According to rev-vdW-DF2 with spin-orbit coupling, the AbC BcA stacking configuration of the parallel MgCl2-on-SnS2 bilayer (stacking listed bottom to top, anions in uppercase, layers strained to a common in-plane lattice constant) (remark: not checked against measurements) has a valence band edge relative to the vacuum level above the top surface (at 0.28 of the distance from Γ to M) of -6.817 eV, a proportion of the valence-band-edge state localised in layer 1 from the bottom of 100 %, a proportion of the valence-band-edge state localised in layer 2 from the bottom of 0.00 %, an E_CBM at M w.r.t. the vacuum above the top surface of -5.354 eV, a layer-resolved CBM weight (layer 1, numbered bottom to top) of 99 % and a layer-resolved CBM weight (layer 2, numbered bottom to top) of 1 %. According to DD-RSH-CAM, interstitial Pd in Al2SbAs (P-4m2) (an ordered alloy) (remark: a lower state may be missing; unreliable, as a larger cell changes the relaxation energy greatly; this method missed its lab check on levels) has a reorganization energy for electron capture by the q = +1 defect of 0.18 eV and a mean phonon energy E_ph for capture of an electron by the +1 charge state of 27 meV. At the DFT-PBEsol level, the band of the Mo-Cl stretch of Cl bonded to Mo (one mode per cell) at the reacting site after the step MoO2Cl2 → MoOCl2* + O* on bare Co(0001) surface (0.8 nm² surface cell) (remark: not checked against measurements; the product may have lower forms) shows an I_IR per cell (E ⊥ surface) of 25 km/mol. At the harmonic transition-state theory on r2SCAN+rVV10//rev-vdW-DF2 level, the reaction Ti(CH3)Cl2* → TiCl2* + CH3* on Si/Ti-terminated C54-TiSi2(131) (axes a < b < c) (remark: the same calculation in rev-vdW-DF2 missed its lab check on barriers) shows a log10 of the forward rate coefficient in s⁻¹ at 200 °C of 8.2, a log10 of the forward rate coefficient in s⁻¹ at 300 °C of 8.8, a log10 of the forward rate coefficient in s⁻¹ at 400 °C of 9.3 and a log10(k_rev/s⁻¹) at 300 °C, per site at unit coverages of 8.7.